Calculated properties

r²SCAN predicts that Mn6BGe2 [P31m] has a lattice parameter a of 6.466 Å and a unit-cell edge length c of 3.177 Å. N12 predicts that the (100) surface of HfPd5Cu2 [I4/mmm] (10.0 Å film) (remark: doubtful: it includes the strain energy of another functional's geometry) has an E_surf of 1.8 J m⁻².